DFT results

PBEsol gives silica (#72) (biaxially strained by -2.4% in the (010) plane) a calculated band gap of 5.63 eV. In the lab, unstrained SiO2 (quartz, P3121) shows a band gap of 9.0 eV (approximate).

PBEsol gives copper peroxide (#71) a calculated band gap of 0.00 eV.

r2SCAN predicts that P1 Pd1 Y1 (#194) (biaxially strained by +1% in the (0001) plane) has a calculated band gap of 0.00 eV.

HSE06 gives Ge2 Pb2 Si1 (#8) (keeping the Sn2SiGe2 lattice) a calculated band gap of 0.00 eV.

HSE06 predicts that Ba2InO3Cl (P4/nmm) has a calculated band gap of 3.40 eV.

HSE06 predicts that Mg3 Se4 Zn1 (#38) has a calculated band gap of 3.17 eV.

HLE17 gives N2 S1 Ti2 (#164) a calculated band gap of 0.00 eV.

r2SCAN+D3(BJ)-ATM predicts that Al1 Ga1 Se5 (#82) (P = 0.5 GPa) has a calculated band gap of 1.95 eV.